antiferrodistortive O<sub>3</sub>SrTi, (v<sub>O</sub>–v<sub>Ti</sub>) defect complex, charge -1, spin 1/2, on the O site with 4 Sr and 2 Ti at a mean 2.49 Å, about C1 symmetry, nucleus: Sr with 11 O at 2.51 to 2.84 Å, 2.51 Å from the atom with the most spin
functional: HSE06 hybrid DFT
remark: this charge is never the stable one; some of the distortion may be the host's own; the isotropic part lacks core polarization
principal ⁸⁷Sr hyperfine value (smallest in size): 2.29 MHz
principal ⁸⁷Sr hyperfine value (middle in size): 2.81 MHz
principal ⁸⁷Sr hyperfine value (largest in size): 2.96 MHz